DFT results

When Ga4 Ge1 Si1 Te2 (I-4, #82) is calculated with r2SCAN, the net magnetization is 0.00 μB/atom.
We ran r2SCAN on HoPd5Ge (P4/mmm) (remark: 4f moments left out) and found that its net magnetization is 0.00 μB/atom.
We ran r²SCAN+rVV10 on Sb3 Si1 Th5 (Cm, #8) and found that its net magnetization is 0.00 μB/atom.
We ran r2SCAN on Ag2 O3 Ti1 (C2/m, #12) and found that its net magnetization is 0.00 μB/atom.
When Hf1 O4 Th1 (P2/c, #13) is calculated with r2SCAN, the net magnetization is 0.00 μB/atom.
When NaMn2As2 (I4/mmm) is calculated with r2SCAN, the net magnetization is 0.00 μB/atom.
When N4 Si2 Th1 (I-4, #82) is calculated with r2SCAN, the net magnetization is 0.00 μB/atom.
When Mg1 P2 Se6 Sn1 (P-1, #2) is calculated with r2SCAN, the net magnetization is 0.00 μB/atom.
When S6 Ta3 Tl2 (R32, #155) is calculated with r²SCAN+rVV10, the net magnetization is 0.00 μB/atom.
We ran r2SCAN on Y4NiCu3Si4 (P-6m2) and found that its net magnetization is 0.00 μB/atom.
When Cu5 Lu6 Ni1 Si6 (P-62m, #189) is calculated with r2SCAN, the net magnetization is 0.00 μB/atom.
We ran r2SCAN on B2 F8 Sr1 (I4/m, #87) and found that its net magnetization is 0.00 μB/atom.
When Br2 Cl1 (C2, #5) is calculated with r²SCAN+D4, the net magnetization is 0.00 μB/atom.
We ran r²SCAN+rVV10 on KIO3 (Pc) and found that its net magnetization is 0.00 μB/atom.
We ran r2SCAN on N3 Sc4 Sn1 (P3m1, #156) and found that its net magnetization is 0.00 μB/atom.
When LiGaSi2N4 (Pc) is calculated with r²SCAN+rVV10, the net magnetization is 0.00 μB/atom.
We ran rev-vdW-DF2 on LiPbO(OH) (Pmn21) and found that its net magnetization is 0.00 μB/atom.
When Br1 F2 Ge1 K1 (Pnma, #62) is calculated with r²SCAN+rVV10, the net magnetization is 0.00 μB/atom.
We ran r2SCAN on Ga3 Mg2 Pd1 (Cmcm, #63) and found that its net magnetization is 0.00 μB/atom.
We ran r²SCAN+rVV10 on Ca1 Cu1 Sb2 (P4/nmm, #129) and found that its net magnetization is 0.00 μB/atom.
When Ac2 Hf1 Mg1 O6 (P2₁/c, #14) is calculated with r2SCAN, the net magnetization is 0.00 μB/atom.
When H6 K1 Mg2 Na1 (Pmma, #51) is calculated with PBEsol, the net magnetization is 0.00 μB/atom.
We ran r²SCAN+rVV10 on Ni1 Te1 Zn1 (F-43m, #216) and found that its net magnetization is 0.00 μB/atom.
We ran r2SCAN on Bi1 Cs1 O3 Pt1 (C2/m, #12) and found that its net magnetization is 0.00 μB/atom.
We ran r2SCAN on Sr2ThMn2As4 (R-3m) and found that its net magnetization is 0.00 μB/atom.
We ran r²SCAN+rVV10 on Br1 H2 Lu1 O5 (P1, #1) and found that its net magnetization is 0.00 μB/atom.
We ran PBEsol on antifluorite Be₂B and found that its net magnetization is 0.00 μB/atom.
When Pd1 S6 Ti3 (P31m, #157) is calculated with r2SCAN, the net magnetization is 0.00 μB/atom.
When O5 Ta1 V1 (Cmcm, #63) is calculated with r2SCAN, the net magnetization is 0.00 μB/atom.
We ran r2SCAN on B4 Co4 La1 Sc1 (P4/mmm, #123) and found that its net magnetization is 0.00 μB/atom.
When Au3 Cd2 Nb2 (I4/mmm, #139) is calculated with r²SCAN+rVV10, the net magnetization is 0.00 μB/atom.
We ran r2SCAN on cubic perovskite SrNbO₃ (Pm-3m, #221) and found that its net magnetization is 0.00 μB/atom.